Calculated properties

Ge$_3$Si$_2$Sn (I$\bar{4}$m2), under uniaxial strain of +1% in the [001] direction by GFN1-xTB (tight binding) => mean atomic volume 24.6 A^3/atom
In$_4$PSb$_3$ (P$\bar{4}$m2) by PET-OMat-S+D3(BJ) (machine-learned potential) => mean atomic volume 32.5 A^3/atom